Task: estimate the WC result for a two-dimensional crystal of In1 Sb1 Se1 Te2 (at the lattice parameters of BiSbSeTe₂) (remark: doubtful).
Answer: E_vac − E_VBM 5.42 eV

Task: estimate the PBE0@PBE result for a two-dimensional crystal of C1 Ge2 O2 (isotropic in-plane strain of -3%).
Answer: E_vac − E_VBM 8.75 eV

Task: estimate the PBE result for a sheet of SnPtSe4 (+1.2% uniaxial strain in its plane, at right angles to a shortest lattice vector).
Answer: E_vac − E_VBM 5.49 eV

Task: estimate the PBEsol result for a sheet of GeSSe (on the lattice of SnSSe) (remark: doubtful).
Answer: E_vac − E_VBM 6.31 eV